CCSD(T)//ωB97X-D3(BJ) gives the gas-phase dissociative electron attachment e⁻ + GeH3(vinyl) → GeH2(vinyl) + H⁻ (remark: not checked against measurements) a thermodynamic threshold (T = 0 K) of 2.82 eV.

ωB97M-V//r2SCAN+rVV10 gives tetrakis(dimethylamido)hafnium adsorbed on a full inhibitor layer of tris(dimethylamino)(methyl)silane (bound by SiMe(NMe2)3 + H* → SiC5H15N2* + C2H7N; 1.4 per nm²), less one molecule per cell, on amorphous SiO2 with 4.1 OH/nm² (lateral cell area: 1.45 nm²) (remark: not checked against measurements; one patch of a glass that a learned potential made; the slab has a lower form) a non-dissociative adsorption energy (negative if bound) of -1.26 eV.

DD-PBE0 on HSE06 geometries predicts that N on O's site next to interstitial Zn in wurtzite ZnO (P63mc) (charge +2, spin 1/2, about C1 symmetry, nucleus: Zn with 4 O at 1.92 to 2.26 Å, 1 N at 2.11 Å and 5 Zn at 2.48 to 2.65 Å, part of the defect, 2.11 Å from the atom with the most spin) has a Voronoi atomic spin population ρ of 0.001 electrons.

r2SCAN+rVV10 predicts that PF5 adsorbed on bare Cu(111) (coverage 1.14 per nm², intact) (remark: this method missed its lab check) has a ΔE_ads (negative means binding) of -0.27 eV.

B2GP-PLYP-D3(BJ)//ωB97X-D3(BJ) predicts that the gas-phase dissociative electron attachment e⁻ + IrOBr4 → IrOBr3 + Br⁻ (remark: not checked against measurements) has a thermodynamic threshold (T = 0 K) of -2.38 eV.

HSE06 hybrid DFT predicts that a Ga dangling bond (backed by three As) with added Cl near the interface of Al2O3 on In0.5Ga0.5As(110) (0.8 Å deep in In0.5Ga0.5As from interface 2, the bottom (110) face of In0.5Ga0.5As in contact with Al2O3) (remark: one site in one model; shallow levels aren't counted; a lower structure may be missing; the passivant also bonds to other atoms; includes a wider rearrangement of the stack) has a stable charge state across the In0.5Ga0.5As band gap of 0.00 e.

RPBE//r2SCAN+rVV10 gives the reaction In* + 3 F* + 3 SiH4(g) → In vacancy + InH3(g) + 3 SiH3F(g) at a top In atom (originally bonded to 6 F) on InF3(01-12) (1.17 nm² cell) (remark: r2SCAN+rVV10 missed its lab check on which materials etch) an overall reaction energy per atom removed of 1.57 eV.

DD-RSH-CAM predicts that a Fe substitutional on In in InAs has a closest iron–arsenic distance, charge state 0 of 2.49 Å, an iron displacement from the lattice site in the 0 charge state of 0.04 Å, a closest iron–arsenic distance, charge state -1 of 2.53 Å and an iron displacement from the lattice site in the -1 charge state of 0.06 Å.

ωB97M-V//PBE0-D3(BJ) predicts that the gas-phase reaction Te(NHMe)2 → TeH(NHMe) + HN=CH2 (remark: not checked against measurements) has a reaction enthalpy change, ΔH_rxn (298 K) of 80.9 kJ/mol, a reaction Gibbs energy, Δ_rG, at T = 298 K and p = 1 bar of 31 kJ/mol, a reaction Gibbs energy, Δ_rG, at T = 500 K and p = 1 bar of -3 kJ/mol and a reaction Gibbs energy, Δ_rG, at T = 700 K and p = 1 bar of -37 kJ/mol.

CCSD(T)//PBE0-D3(BJ) gives the gas-phase reaction SiH2Me2 + HF → SiH2MeF + CH4 (remark: not checked against measurements; the barrier from the reactants' complex may be much higher) a single-step enthalpy of the transition state relative to separated reactants at 298 K of 153.4 kJ/mol.

HSE06 on r2SCAN geometries predicts that a Zn atom (bonded to 4 O; 2.42 Å from the defect) at interstitial H (charge +1; as a hydroxyl; nearest metals Zn at 2.4 Å, In at 2.7 Å, In at 2.7 Å, Zn at 2.8 Å and In at 2.9 Å) in amorphous In-Zn oxide (In:Zn = 2:1) (remark: such values missed their lab check; a learned potential made the glass; includes a lasting rearrangement of the glass; the sign means little, as η is near 1) has a ⁶⁷Zn quadrupolar coupling constant C_Q of 21.3 MHz.

PBEsol on r2SCAN geometries gives the I2-type BSF on (0001) in hexagonal AlN (P63mc) (2×10²⁰ e⁻/cm³ in the conduction band) (remark: not checked against measurements) a planar fault energy of 142 mJ/m².